Computed values

## ZnTe [P6422], +0.75% uniaxial strain along [0001]
DFT (PBEsol) results
lowest zone-center optical phonon frequency (negative if imaginary): 43.29 cm-1

## Al6P3As2Sb [Pmm2]
PET-MAD-S 1.6 (machine-learned potential) results
lowest zone-center optical phonon frequency (negative if imaginary): 59.93 cm-1
lattice thermal conductivity at room temperature, averaged over x, y and z: 31.97 W m-1 K-1
average lattice thermal conductivity of the isotopically pure crystal at room temperature: 32.23 W m-1 K-1